DFT results

ZrMn6AlIn5 [P-6m2] was studied in PET-OMat-S (machine-learned potential), where its volume per atom equals 17 Å^3/atom.
K4Ag3AuZr2S8 [C2] was studied in DFT-PBEsol, where its volume per atom equals 25 Å^3/atom.
YAl [Cmcm] was studied in DFT-PBEsol, where its volume per atom equals 24 Å^3/atom.
CaRhSiN [P4/nmm] was studied in DFT-PBEsol, where its volume per atom equals 15 Å^3/atom.
Within DFT-r2SCAN, La2AsN [P4/mmm] is found to have a volume per atom of 25 Å^3/atom.
Zn6Se4TeS [C222] was studied in PET-MAD-S 1.6 (machine-learned potential), where its volume per atom equals 23 Å^3/atom.
Within rigid-ion Morse (force field), Si2GeO6 [C2] is found to have a volume per atom of 14 Å^3/atom.
Au3Ge [P6_3/mmc] was studied in PET-MAD-S 1.6 (machine-learned potential), where its volume per atom equals 18 Å^3/atom.